dissociation of adsorbed BOH into adsorbed OH and B on Mo(111) / rev-vdW-DF2 (remark: this method missed its lab check) / activation barrier from the adsorbed reactant 0.66 eV
I abstraction from adsorbed SiIOC(CH3)(CHC(CH3)(O)), giving SiOC(CH3)(CHC(CH3)(O))* + I*, on Co/Si-terminated CoSi(100) / optB88-vdW//rev-vdW-DF2 (remark: the same calculation in rev-vdW-DF2 missed its lab check; close to its periodic image, so may depend on the cell's size) / activation barrier from the adsorbed reactant 0.69 eV
dissociation of adsorbed BF into adsorbed B and F on Ir(211) / RPBE//rev-vdW-DF2 (remark: the barrier may be too low, as DFT didn't follow the whole path) / activation barrier from the adsorbed reactant 1.72 eV
dissociation of adsorbed CH3C(C)CCH2 into adsorbed CH3C(C)CCH and H on Ru(0001) / rev-vdW-DF2 (remark: this method missed its lab check) / activation barrier from the adsorbed reactant 0.38 eV
fragmentation of adsorbed CH3OH into CH3 and OH adspecies on Si-terminated NbSi2(10-12) / r²SCAN+rVV10//rev-vdW-DF2 (remark: the same calculation in rev-vdW-DF2 missed its lab check; a structure isn't fully relaxed; a lower path, on which other bonds change too, may exist) / activation barrier from the adsorbed reactant 0.76 eV / energy of the transition state relative to the gas-phase reactant 0.08 eV
the reaction MoO(OH)Cl2* → MoOCl2* + OH* on Si-terminated tetragonal MoSi2(112) / optB88-vdW//rev-vdW-DF2 (remark: the same calculation in rev-vdW-DF2 missed its lab check) / activation barrier from the adsorbed reactant 0.10 eV
reaction Rh(acac)(cod)* → Rh(CH3C(O)CHC(CH2)O)(cod)* + H* on Rh(111) precovered with 0.6 acac per nm², 1.57 nm² cell, acac: acetylacetonate, cod: 1,5-cyclooctadiene / r²SCAN+rVV10//rev-vdW-DF2 (remark: the same calculation in rev-vdW-DF2 missed its lab check on clean surfaces' barriers; the slab's lower magnetic state isn't used) / activation barrier from the adsorbed reactant 0.39 eV / energy of the transition state less that on the clean surface, both relative to the gas 0.04 eV
surface decomposition of AlH2Br* to AlHBr* + H* on the Al termination of Al3Ti(110) / RPBE//rev-vdW-DF2 / activation barrier from the adsorbed reactant 0.40 eV / energy of the transition state relative to the gas-phase reactant -1.06 eV
the reaction Al(CH3CH(CH2)CH3)(iPr-amd)* → Al(CH3CH(CH2)CH3)* + iPr-amd* on Al/Ni-terminated NiAl(110), iPr-amd: N,N'-diisopropylacetamidinate / optB88-vdW//rev-vdW-DF2 (remark: the same calculation in rev-vdW-DF2 missed its lab check; the saddle has no imaginary mode on a rigid slab; DFT didn't follow the whole path) / activation barrier from the adsorbed reactant 0.92 eV
fragmentation of adsorbed Al(CH3)Cl into AlCl and CH3 adspecies on Al-terminated RuAl(100) / RPBE//rev-vdW-DF2 / activation barrier from the adsorbed reactant 0.78 eV
fragmentation of adsorbed SiCl2N(CH3)2 into N(CH3)2 and SiCl2 adspecies on Si-terminated Mo3Si(110) / rev-vdW-DF2 (remark: this method missed its lab check) / activation barrier from the adsorbed reactant 0.62 eV
CNH* → NH* + C* on the Mo/N-terminated β-Mo2N(001) surface / rev-vdW-DF2 (remark: this method missed its lab check; the program warned about an electronic state; the saddle has no imaginary mode on a rigid slab) / activation barrier from the adsorbed reactant 1.41 eV
surface decomposition of C2H4* to CH2CH* + H* on the Si termination of NiSi2(111) / optB88-vdW//rev-vdW-DF2 (remark: the same calculation in rev-vdW-DF2 missed its lab check) / activation barrier from the adsorbed reactant 1.46 eV / energy of the transition state relative to the gas-phase reactant 0.31 eV
dissociation of adsorbed SiHCl2 into adsorbed SiHCl and Cl on Ni(111) / rev-vdW-DF2 (remark: this method missed its lab check) / activation barrier from the adsorbed reactant 0.03 eV
IrH(ad) → Ir(ad) + H(ad) on IrSi(011) (Si termination, b < a < c) / optB88-vdW//rev-vdW-DF2 (remark: the same calculation in rev-vdW-DF2 missed its lab check) / activation barrier from the adsorbed reactant 0.69 eV
the reaction CH2OH* → CH2* + OH* on Al/Co-terminated CoAl(110) / optB88-vdW//rev-vdW-DF2 (remark: the same calculation in rev-vdW-DF2 missed its lab check) / activation barrier from the adsorbed reactant 0.09 eV
SiH3* → SiH2* + H* on the Si-terminated C54-TiSi2(111) surface / r²SCAN+rVV10//rev-vdW-DF2 (remark: the same calculation in rev-vdW-DF2 missed its lab check) / activation barrier from the adsorbed reactant 0.26 eV
reaction RuF* → Ru* + F* on Ru/Si-terminated CsCl-type RuSi(110) / r²SCAN+rVV10//rev-vdW-DF2 (remark: the same calculation in rev-vdW-DF2 missed its lab check) / activation barrier from the adsorbed reactant 0.81 eV
the reaction AlH(CH3CH(CH3)O)* → AlH* + CH3CH(CH3)O* on Al-terminated γ-TiAl(110) / r²SCAN+rVV10//rev-vdW-DF2 (remark: the same calculation in rev-vdW-DF2 missed its lab check; the slab's lower magnetic state isn't used) / activation barrier from the adsorbed reactant 0.63 eV
reaction SiF* → F* + Si* on Si-terminated MnP-type RhSi(011) (axes b < a < c) / RPBE//rev-vdW-DF2 / activation barrier from the adsorbed reactant 0.84 eV
Ta(NH)Br4* → TaBr4* + NH* on the N-terminated ε-TaN(10-11) surface / RPBE//rev-vdW-DF2 (remark: the barrier may be too low, as DFT didn't follow the whole path) / activation barrier from the adsorbed reactant 0.86 eV
reaction Si(CH3)3(N(C(CH3)(NCH3))(CH3))* → Si(CH3)2(N(C(CH3)(NCH3))(CH3))* + CH3* on Cu(111) / optB88-vdW//rev-vdW-DF2 (remark: the same calculation in rev-vdW-DF2 missed its lab check) / activation barrier from the adsorbed reactant 1.68 eV / energy of the transition state relative to the gas-phase reactant 0.54 eV
reaction Hdmap* → dmap* + H* on Ni/Si-terminated NiSi(111), Hdmap: 1-dimethylamino-2-propanol, dmap: 1-dimethylamino-2-propoxide / rev-vdW-DF2 (remark: this method missed its lab check) / activation barrier from the adsorbed reactant 0.38 eV / energy of the transition state relative to the gas-phase reactant -0.94 eV
ligand dissociation (Al(N(CH3)2)3F* → Al(N(CH3)2)2F* + N(CH3)2*) on the Al/Rh termination of RhAl(110) / optB88-vdW//rev-vdW-DF2 (remark: the same calculation in rev-vdW-DF2 missed its lab check; DFT didn't follow the whole path) / activation barrier from the adsorbed reactant 0.44 eV